Computed values

1. CSi$_3$ in C2/m: PET-MAD-S 1.6 (machine-learned potential) cell volume per atom 14.9 A^3/atom
2. Sn$_3$S$_2$Se$_4$ in Cm, sheet, 2 layers: r2SCAN+D3(BJ) (remark: doubtful) electron affinity 5.16 eV